First-principles data

r²SCAN run on extra B atom at an interstitial site near the SiO₂/Si₃N₄ interface, 1.1 Å into the amorphous Si3N4 from interface 2, bonded to 1 N + 2 O at charge +3, bonded to 1 N + 1 O + 1 Si at charge -1 (remark: one site in one model; a metastable level in HSE06; includes a wider rearrangement of the stack; its rebonding leaves an atom further out short of a bond; the defect moves or rebonds away from this site; the same calculation in HSE06 missed its lab check) finished: +3/+2 trap level above the valence band edge of amorphous Si₃N₄ = 1.07 eV
r²SCAN molecular dynamics run on Si(111) surface terminated by one H per top-layer Si, after replacement of 5.2 per nm² of the H by Cl, one impact of a neutral 25 eV Ar atom, vertical incidence, aimed 0.1 Å from the highest Si, line passing 0.10 Å from an H at z = +1.5 Å and 0.10 Å from an Si at z = 0 (z up from the top), slab 0 K, depth below the host's top atom, negative above (remark: one trajectory, not a mean) finished: slab kinetic energy at 35.1 fs = 7.45 eV, slab kinetic energy at 46.5 fs = 11.10 eV, slab kinetic energy at 110 fs = 4.81 eV, slab kinetic energy at 193.6 fs = 2.99 eV, slab kinetic energy at 268.4 fs = 2.40 eV, slab kinetic energy at 308 fs = 1.92 eV
PBE0-D3(BJ) on r²SCAN+rVV10 geometries run on amorphous Hf₂Si₂O₅N₂ network, one He atom (remark: not checked against measurements; a learned potential made the glass; in some cells a structure isn't fully relaxed) finished: migration barrier from the lowest-energy site to the highest saddle point on the most favorable path through the glass, median across 5 simulation cells = 0.83 eV
ωB97M-V//ωB97X-D3(BJ) run on protolytic elimination of HCl from SiHCl₃ + CH₃CH₂OH to form SiHCl₂OCH₂CH₃ in the gas phase finished: enthalpy of reaction at 298 K = -28.7 kJ/mol, reaction free energy ΔG at 100 °C and 1 bar = -21.8 kJ/mol, reaction free energy ΔG at 200 °C and 1 bar = -19.2 kJ/mol, reaction free energy ΔG at 300 °C and 1 bar = -16.7 kJ/mol, reaction free energy ΔG at 400 °C and 1 bar = -14.1 kJ/mol